Simulation summary

formula & space group & system & theory & remark & surface energy [J/m2] \\
\hline
Nb3W & R-3m & (0001) surface, 3.7 Å film & r2SCAN+SOC & doubtful: it includes the strain energy of another functional's geometry & 2.82 \\
(010) Y6GeTe3Se2 surface & C2/m, #12 & 12.4 Å slab & HSE06 hybrid DFT & doubtful: it includes the strain energy of another functional's geometry & 0.80 \\
(001) VCoSi surface & Pnma, #62 & 13.5 Å slab & optPBE-vdW & doubtful: it includes the strain energy of another functional's geometry & 3.01 \\
La2HfZrPt2 & Ibam & (001) surface, 4.7 Å film & DFT (PBEsol) & - & 1.23 \\
(11-20) Sc2Te3 surface & R-3, #148 & 10.6 Å slab & SevenNet-l3i5 (machine-learned potential) & - & 0.44 \\
Ag2InGaSe2Te2 & C2 & (100) surface, 15.6 Å film & PET-MAD-S 1.6 (machine-learned potential) & - & 0.54 \\
(001) CaPt4Ge2 surface & P4_2/mnm, #136 & 9.8 Å slab & HSE06 hybrid DFT & doubtful: it includes the strain energy of another functional's geometry & 1.45 \\
(110) La5NS4 surface & I4/mmm, #139 & 8.6 Å slab & MS1 & doubtful: it includes the strain energy of another functional's geometry & 0.43 \\